Compound	Space group	System	Theory	Result
YAlB	Cmcm, No. 63	at the lattice parameters of YAlC	HSE06	density of electronic states g(E) within roughly 0.2 eV on either side of the Fermi level 0.464 states/eV per atom
AuGaSSe	R3m, No. 160	at the lattice parameters of InGaSSe	r²SCAN+D4	density of electronic states g(E) within roughly 0.2 eV on either side of the Fermi level 0.557 states/eV per atom
CsCdBi	P4/nmm, No. 129	+5.4% shear deformation between [100] and [001]	optB88-vdW	density of electronic states g(E) within roughly 0.2 eV on either side of the Fermi level 0.141 states/eV per atom
TiNbSi	I4mm	-	LDA	density of electronic states g(E) within roughly 0.2 eV on either side of the Fermi level 0.891 states/eV per atom; average vF 2.774 10⁵ m/s
CrIrTe	Cmcm, No. 63	+2.4% shear deformation between [010] and [001]	MS-PBEl	density of electronic states g(E) within roughly 0.2 eV on either side of the Fermi level 0.353 states/eV per atom
Ag2HgSiSe3Te	Cm	-0.75% biaxial strain in the (001) plane	optB86b-vdW	density of electronic states g(E) within roughly 0.2 eV on either side of the Fermi level 0.061 states/eV per atom
Ca2Co2BSi	Immm, No. 71	-	PBEsol	density of electronic states g(E) within roughly 0.2 eV on either side of the Fermi level 0.502 states/eV per atom
Y2Au2Te	P-6m2, No. 187	-	MN15-L	density of electronic states g(E) within roughly 0.2 eV on either side of the Fermi level 1.068 states/eV per atom
HfNb2TiC4	P2/m, No. 10	-	r2SCAN	density of electronic states g(E) within roughly 0.2 eV on either side of the Fermi level 0.305 states/eV per atom
Y2C electride	R-3m	+1.6% biaxial strain in the (0001) plane	r2SCAN	density of electronic states g(E) within roughly 0.2 eV on either side of the Fermi level 0.788 states/eV per atom; average vF 2.106 10⁵ m/s; ΔE vs. the undeformed cell 6.933 meV atom⁻¹; avg. in-plane stress (+ = tension) 2.946 GPa
GaPd2Cu	Fm-3m, No. 225	-	PBEsol	density of electronic states g(E) within roughly 0.2 eV on either side of the Fermi level 0.433 states/eV per atom; average vF 7.000 10⁵ m/s
La2SbTe	P4/mmm, No. 123	-	r2SCAN	density of electronic states g(E) within roughly 0.2 eV on either side of the Fermi level 0.435 states/eV per atom; average vF 6.277 10⁵ m/s; orientationally averaged unscreened plasma frequency 3.738 eV; ħω_p,ab 3.716 eV; bare c-axis plasma frequency ωp,c 3.781 eV; ρ0λ averaged over transport directions 23.36 10⁻¹⁶ Ω m²
ordered Mo0.75W0.25N	P-6m2, No. 187	+1.6% strain along the [11-20] axis, no transverse cell relaxation	revTPSS	density of electronic states g(E) within roughly 0.2 eV on either side of the Fermi level 0.524 states/eV per atom
Ti2CoAl3	P4/mmm, No. 123	-	r2SCAN	density of electronic states g(E) within roughly 0.2 eV on either side of the Fermi level 0.719 states/eV per atom
ordered ZrS1.5Te0.5	P3m1, No. 156	at the lattice parameters of Sn2S3Te	LDA	density of electronic states g(E) within roughly 0.2 eV on either side of the Fermi level 0.258 states/eV per atom
Ti4GaN2S	P-6m2, No. 187	at the lattice parameters of Ti4GaC2S	TM	density of electronic states g(E) within roughly 0.2 eV on either side of the Fermi level 0.525 states/eV per atom